Computed values

r2SCAN run on tetragonal Pt3PdBa2Ge4 in P-4m2 finished: Re(ε) at 633 nm = -11, absorptive part ε_2 of the complex permittivity for 633 nm light = 13
r2SCAN run on cubic Ir3V in Pm-3m finished: Re(ε) at 633 nm = -0.78, absorptive part ε_2 of the complex permittivity for 633 nm light = 44
r2SCAN run on cubic GaZnAuAg in F-43m finished: Re(ε) at 633 nm = -17, absorptive part ε_2 of the complex permittivity for 633 nm light = 26
r2SCAN run on rhombohedral Ni8TiY3 in R3m finished: Re(ε) at 633 nm = -11, absorptive part ε_2 of the complex permittivity for 633 nm light = 23